DFT results

* Th3P4-type Ti3N4: G₀W₀@r²SCAN calculated minimum direct band gap (G0W0+SOC) 0.95 eV, calculated direct QP gap minus fundamental QP gap (G_0W_0, SOC included) 0.00 eV
* PrNdW2N6 in R3, (10-14) facet: DFT-r2SCAN (remark: may be polar) γ_surf 1.60 J/m²
* Ag4ZnAl3 in P-6m2: G₀W₀@r²SCAN G0W0 electron lifetime at 2 eV 13.0 fs, inelastic mean free path (IMFP) of 2 eV electrons from G₀W₀ 13.2 nm, inelastic mean free path (IMFP) of 5 eV electrons from G₀W₀ 2.9 nm, τh at 2 eV (G₀W₀) 14.7 fs, hole IMFP at 2 eV (G0W0) 12.6 nm
* Cs2Cl in P-3m1: vdW-DF3-opt2 E_form -1.38 eV atom⁻¹